With r2SCAN+rVV10, we obtain for an As atom (bonded to 2 H and C) of gaseous (tert-butyl)arsine (AsH2(tBu)) (molecule in vacuo) a r(As-H) of 1.52 angstrom and a r(As-C) of 2.01 angstrom.

With r2SCAN+rVV10, we obtain for an As atom (bonded to 3 H, and to Ti of the surface) of intact adsorbed AsH3 on clean (001) face of TiSi₂ in the C54 structure (surface coverage 0.64 nm⁻²) (remark: the thin slab distorts; the surface is metastable, as it has a lower form; at best metastable, as a reacted form is lower) a r(As-H) of 1.51 angstrom, an As–Ti(surf) bond length of 2.68 angstrom and a Δz above the uppermost heavy atom of the adsorbate-free surface of 2.6 angstrom.